First-principles data

We ran r2SCAN on tetragonal Nb2MnCo9 (space group P4/mmm) and found that its real relative permittivity (n² − k²) at 633 nm is 3.4 and its imaginary dielectric function ε2(633 nm) is 37.
We ran r2SCAN on monoclinic FeCuSb6 (space group C2/m) and found that its ΔHf is 0.06 eV atom⁻¹.